Task: estimate the HSE06 on r2SCAN geometries result for an In atom (bonded to 6 O; 3.53 Å from the defect) at interstitial H (charge +1; as a hydroxyl; nearest metals Ga at 2.4 Å, In at 2.7 Å, Ga at 2.8 Å, In at 2.9 Å and In at 3.1 Å) in amorphous In-Ga oxide (In:Ga = 1:1) (remark: such values missed their lab check, which had only other elements; a learned potential made the glass; includes a lasting rearrangement of the glass).
Answer: nuclear quadrupole interaction constant C_Q(¹¹⁵In) -219 MHz

Task: estimate the optB88-vdW//PBE0-D3(BJ) result for the gas-phase reaction AlHCl2 → AlHCl + Cl (remark: not checked against measurements).
Answer: ΔH_298K of reaction 471.4 kJ/mol

Task: estimate the r²SCAN result for Na migration by the interstitial mechanism in diamond-cubic Ge (Fd-3m) (path: the lowest for long-range travel, charge +1) (remark: this method missed its lab check).
Answer: volume of migration, defined as +∂Em/∂p 4.6 Å^3, rate of change of the diffusion barrier with equibiaxial tensile strain in the (001) plane -27 meV/%, lower limit over orientations of the slope of hopping barrier versus tensile strain, uniaxial loading along [110] -43 meV/% and (∂Em/∂ε)_max over orientations, uniaxial stress along [110], tension positive 17 meV/%

Q: What does PBEsol give for rutile TiO2 with 2 Al for Ti and 1 O vacancy in 8 formula units (lowest arrangement found, (100) film clamped to the lattice of RuO2, space group P1, the ideal rutile cell's axes, single domain at 0 K and fixed strain) (remark: the same calculation in r2SCAN+rVV10 missed its lab check; functionals give different space groups; the cell is polar, so this may be a frozen ferroelectric's response; undoped rutile TiO2 comes out much too soft)?
A: The mean static relative permittivity is 41.8, the zero-frequency dielectric constant for E ⊥ film plane is 32.4, the static dielectric constant along a is 32.4, the b-axis static dielectric constant is 32.2 and the static relative permittivity along the c axis is 60.9.

Task: estimate the optB88-vdW//rev-vdW-DF2 result for Co(CO)3(NO) adsorbed on Si-terminated CoSi2(111) precovered with 3.6 CO per nm² (1.12 nm² cell) (remark: the same calculation in rev-vdW-DF2 missed its lab check on clean surfaces).
Answer: adsorption energy E_ads (negative = bound) -0.62 eV and adsorption energy relative to that on the clean surface (positive = destabilized) -0.10 eV

Task: estimate the PBEsol result for hexagonal silicon nitride (No. 176) (β-Si3N4 prototype, sheared along [-12-10] on (10-10), all other stresses zero) (remark: not checked against measurements; the crystal gives way abruptly).
Answer: engineering shear strain γm corresponding to the stress maximum 24.5 %

Q: What does r2SCAN+rVV10//rev-vdW-DF2 give for the reaction SiO* → O* + Si* on Si-terminated NiSi2(111) (remark: not checked against measurements)?
A: The ΔE of reaction with adsorbates at infinite separation is 1.23 eV.

Task: estimate the r2SCAN + T-matrix and Boltzmann transport result for sulfur replacing nitrogen in aluminum nitride (defects of charge +1, no scattering by free electrons or holes, mean over crystal directions) (remark: this method missed its lab check on dopants that give free carriers; the defect's scattering is probably a little low).
Answer: phonon thermal conductivity at 300 K and a defect density of 1 × 10¹⁷ cm⁻³ 344 W/(m K), lattice thermal conductivity at 300 K for a defect concentration of 1 × 10¹⁸ cm⁻³ 339 W/(m K), phonon thermal conductivity at 300 K and a defect density of 1 × 10¹⁹ cm⁻³ 305 W/(m K), 300 K lattice thermal conductivity at a defect density of 1E20 cm-3 196 W/(m K) and phononic thermal conductivity at 300 K with 1 × 10²¹ defects per cubic centimetre 86.8 W/(m K)

Q: What does rev-vdW-DF2//r2SCAN+rVV10 give for initially bare NiAl(110), after adsorbing 17.3 H per nm² (0.92 nm² cell) (remark: r2SCAN+rVV10 missed its lab check on level shifts)?
A: The work function is 4.63 eV and the ΔΦ relative to the unmodified surface is -0.26 eV.

Q: What does ωB97M-V//PBE0-D3(BJ) give for the gas-phase reaction GeMe3(SMe) → GeMe3 + SMe (remark: not checked against measurements)?
A: The bond dissociation enthalpy at 298 K is 325.9 kJ/mol, the reaction Gibbs free energy at 298 K and 1 bar is 277 kJ/mol, the reaction Gibbs free energy at 500 K and 1 bar is 243 kJ/mol and the reaction Gibbs free energy at 700 K and 1 bar is 209 kJ/mol.

Task: estimate the ωB97M-V/SMD//B3LYP-D4 result for the breaking of the Si-O bond in a cluster model of SiO2, Si(OSiH3)2F-OSiH3, on reaction with HCl in the aqueous phase (1 M pre-complexed etchant, +3 explicit H2O, associative route) (remark: this method missed its lab check).
Answer: Gibbs energy change ΔG for forming the prereaction complex from the separated reactants at 25 °C 22.5 kJ/mol, ΔGIM relative to the sum of the isolated reactants (adduct intermediate, T = 25 °C) 76.4 kJ/mol, Gibbs free energy of TS2 (Si–O bond cleavage with H transfer) relative to the separated reactants at 25 °C 87.9 kJ/mol and Gibbs free energy change from the separated reactants to the product complex at 25 °C 77.5 kJ/mol

Q: What does RPBE give for GaAs (F-43m) (under a constant hydrostatic tension of 2 GPa, in tension along [100], other stresses relaxed, stress and strain counted from the hydrostatic state)?
A: The Cauchy stress at 15% tensile strain is 9.73 GPa, the Cauchy stress at 17.5% tensile strain is 10.9 GPa, the Cauchy stress at 20% tensile strain is 11.8 GPa, the Cauchy stress at 22.5% tensile strain is 12.5 GPa, the Cauchy stress at 25% tensile strain is 13.0 GPa and the Cauchy stress at 27.5% tensile strain is 13.4 GPa.

Q: What does r²SCAN give for germanium grain-boundary diffusion along the CSL Σ5 (210)[001] symmetric tilt boundary in face-centred cubic copper (remark: this method missed its lab check)?
A: The Em(Ge_Cu–V_Cu) along [001] is 0.63 eV, the Em(Ge_Cu–V_Cu) along [1-20] is 0.63 eV, the Em of the Ge interstitial/interstitialcy along [001] is 0.69 eV and the Em of the Ge interstitial/interstitialcy along [1-20] is 1.00 eV.

Q: What does HSE06 give for Si-doped polar orthorhombic HfO2 (Pca2₁) with Si on 6.25% of cation sites (fully relaxed, single Hf30Si2O64 SQS) (remark: not checked against measurements)?
A: The calculated energy gap (counting any defect levels) is 6.1 eV.

Q: What does ωB97M-V//ωB97X-D3(BJ) give for the gas-phase dissociation ZnMe2(PH3)⁺ → ZnMe(PH3) + CH3⁺ (remark: not checked against measurements)?
A: The dissociation energy at 0 K is 4.89 eV.

Task: estimate the TASK on r2SCAN geometries result for crystalline InGaZnO4 (R3m) at a substitutional Al doping level of 3.1×10²¹/cm³ (In-site fraction 25%) (gallium and zinc occupying different crystal layers, neutral dopant superlattice, r2SCAN cell parameters of the undoped host, SOC excluded) (remark: not checked against measurements).
Answer: free carriers per dopant in the host bands 0.00

Q: What does PBEsol + Boltzmann transport with a constant mean free path give for TiP-type HfAs (No. 194) (r2SCAN-relaxed structure) (remark: the same calculation in r2SCAN missed its lab check)?
A: The apparent Hall density at T = 295 K based on the magnitude of the average RH is 0.529 ×10²² cm⁻³ and the Hall mobility at 295 K divided by the mean free path in nm is 4.11 cm²/Vs.

Q: What does HSE06 (partly with r2SCAN force constants) + T-matrix and Boltzmann transport give for zirconium replacing carbon in 4H-silicon carbide (4H, C(k) site, q = +2, off-center Zr, no phonon-carrier scattering, orientational average) (remark: the same calculation in r2SCAN missed its lab check on dopants that give free carriers; the defect's scattering is probably a little low; rough, as it's largely extrapolated to long waves; from a small supercell, whose images affect the defect strongly)?
A: The phononic thermal conductivity at 300 K with 1 × 10²¹ defects per cubic centimetre is 40.9 W/(m K).

Task: estimate the r2SCAN+rVV10 on rescaled PBEsol geometries result for the (3 3 -2) face of cubic tantalum (No. 229) (vicinal to (110), no surface reconstruction) (remark: not checked against measurements).
Answer: work function φ 4.0 eV

Q: What does scalar-relativistic PBE0 give for an isolated neutral H–Ag atom pair (lowest state found, referenced to the free atoms) (remark: not checked against measurements)?
A: The pair potential V(r) at r = 0.25 Å is 616.0 eV, the pair potential V(r) at r = 0.3 Å is 420.4 eV, the pair potential V(r) at r = 0.35 Å is 292.8 eV, the pair potential V(r) at r = 0.4 Å is 206.2 eV, the pair potential V(r) at r = 0.45 Å is 146.9 eV and the pair potential V(r) at r = 0.5 Å is 105.7 eV.

Task: estimate the harmonic transition-state theory on optB88-vdW//rev-vdW-DF2 result for the Si2H6* + F* -> SiH3SiH2* + HF* step on the Si-terminated tetragonal MoSi2(112) slab (remark: the same calculation in rev-vdW-DF2 missed its lab check on barriers; a lower path, on which other bonds change too, may exist).
Answer: log10 of the forward rate constant in s⁻¹ at 200 °C, per site at unit coverages -8.1, log10 of the forward rate constant in s⁻¹ at 300 °C, per site at unit coverages -4.6, log10 of the forward rate constant in s⁻¹ at 400 °C, per site at unit coverages -2.1 and log10 of the backward rate constant in site⁻¹ s⁻¹ at 300 °C and unit coverages 3.0

Q: What does transition-state theory on r2SCAN+rVV10 give for the reaction EtSH → C2H5S* + H* (by C-H scission; EtSH = ethanethiol) on bare Mo(110) slab (in-plane cell area 1.12 nm², pressure of the gas 10 Pa) (remark: this method missed its lab check on sticking probabilities; assumes that the H is carried off; with estimated vibrations)?
A: The common logarithm of the net per-site reaction rate in s⁻¹ at 150 °C, competition from other reactions ignored is 4.5, the common logarithm of the net per-site reaction rate in s⁻¹ at 250 °C, competition from other reactions ignored is 4.5, the common logarithm of the net per-site reaction rate in s⁻¹ at 350 °C, competition from other reactions ignored is 4.4 and the common logarithm of the net per-site reaction rate in s⁻¹ at 450 °C, competition from other reactions ignored is 4.4.

Task: estimate the r2SCAN-D4//PBE0-D3(BJ) result for the gas-phase reaction Ta(NMe2)5 + H2 → TaH(NMe2)4 + HNMe2 (remark: not checked against measurements).
Answer: apparent enthalpy barrier of the single step at 298 K, relative to infinitely separated reactants 84.4 kJ/mol

Task: estimate the r²SCAN result for a Ga atom (bonded to 5 O; to 4 O without the defect; 3.33 Å from the defect) at an O vacancy holding one H (charge +1; as H on metal; the missing O was bonded to 4 In; nearest metals In at 2.0 Å, In at 2.3 Å, In at 2.4 Å, In at 2.4 Å and In at 3.4 Å) in a-InGaZnO (In:Ga:Zn = 3:1:2) (remark: such values missed their lab check; a learned potential made the glass; the structure isn't a minimum in HSE06; includes a lasting rearrangement of the glass; the sign means little, as η is near 1).
Answer: nuclear quadrupole coupling constant C_Q of ⁷¹Ga 22.6 MHz and asymmetry ηQ of the quadrupole coupling tensor 0.98